First-principles data

| Formula | Case | Functional | Remark | Fermi level, counted upwards from the conduction band minimum, at which the ion takes two electrons and parts into a neutral O vacancy and a distant ion (charge +1) [eV] |
|---|---|---|---|---|
| a-InGaZnO (In:Ga:Zn = 5:1:3) with one O atom replaced by F | O site originally coordinated by two Zn at 1.91 and 1.98 Å and two In at 2.16 and 2.23 Å | r²SCAN | a learned potential made the glass; not checked against measurements; one site in one model | 0.75 |
| F on O's site in amorphous Ga-Zn oxide (Ga:Zn = 1:2) | at an O site originally bonded to Ga at 1.85 Å, Zn at 1.97 Å, Zn at 2.02 Å, Zn at 2.12 Å | HSE | a learned potential made the glass; not checked against measurements; one site in one model | 0.23 |
| substitutional fluorine impurity (F_O) in low-density (5.24 g cm⁻³) amorphous InGaZnO₄ | O site, originally CN = 3 with r(O–Ga) = 1.84, 1.84 Å and r(O–Zn) = 2.04 Å | HSE | a learned potential made the glass; not checked against measurements; one site in one model | 0.20 |
| Cl on O's site in amorphous In-Zn oxide (In:Zn = 5:1) | at an O site originally bonded to In at 2.04 Å, In at 2.07 Å, In at 2.11 Å | r²SCAN | a learned potential made the glass; not checked against measurements; one site in one model; it settled at another place or with other bonds | 1.26 |
| a-InGaZnO (In:Ga:Zn = 3:2:1) with one O atom replaced by F | nearest neighbors of the original O atom: Ga (1.89 Å), Zn (1.94 Å), In (2.18 Å), In (2.49 Å) | DD-PBE0 | a learned potential made the glass; not checked against measurements; one site in one model | 0.48 |
| a-InGaZnO (In:Ga:Zn = 5:1:6) with one O atom replaced by F | where the host O had bonds of 1.90, 1.97, 2.11 and 2.12 Å to Ga, Zn, In and Zn, respectively | HSE | a learned potential made the glass; not checked against measurements; one site in one model | 0.82 |
| fluorine incorporated in place of oxygen in an amorphous In-Ga-O network (In-to-Ga ratio of 2 to 1) | 4-fold O site, pre-defect In–O distances 2.12/2.15/2.24/2.26 Å | HSE06 (relaxed in HSE06) | a learned potential made the glass; not checked against measurements; one site in one model; it settled at another place or with other bonds; includes a lasting rearrangement of the glass | 1.14 |
| a-InGaZnO (In:Ga:Zn = 1:4:1) with one O atom replaced by Cl | first shell of the O site before the defect is introduced: Ga at 1.91 Å, Zn at 1.92 Å, In at 2.44 Å | HSE | a learned potential made the glass; not checked against measurements; one site in one model | 0.66 |